Task: estimate the ωB97X-D3(BJ) result for the reaction Mo(CH2CHCH2)4(g) + Si2H6(g) → Mo(CH2CHCH2)3(SiH3)(g) + SiH3CH2CHCH2(g).
Answer: activation entropy ΔS‡ at 298 K and 1 bar for the singlet pathway from isolated reactants -166.5 J/(mol K) and ZPVE term in the enthalpy barrier for the singlet channel with respect to infinitely separated reactants 11.6 kJ/mol

Q: What does ωB97X-D3(BJ) give for the gas-phase reaction TiBr3I + HI → TiBr2I2 + HBr?
A: The activation entropy ΔS‡ at 298 K and 1 bar for the singlet pathway from isolated reactants is -135.6 J/(mol K) and the ZPVE term in the enthalpy barrier for the singlet channel with respect to infinitely separated reactants is -3.7 kJ/mol.